amorphous InGaZnO₄, O atom (neighbours Ga at 1.88 Å (which has 4 O), Zn at 1.97 Å (4 O), In at 2.06 Å (4 O); 2.78 Å from the defect) at an O vacancy (charge +2; the missing O was bonded to 3 In and 1 Ga; nearest metals Ga at 2.1 Å, In at 2.3 Å, In at 2.4 Å, In at 2.5 Å and Zn at 3.1 Å) by r2SCAN ΔSCF (remark: not checked against measurements; a learned potential made the glass; includes a lasting rearrangement of the glass; without the cell's charged background, about 0.2 eV higher per unit of positive charge) -> O 1s XPS binding energy shift vs. the mean over O atoms in the defect-free film 0.40 eV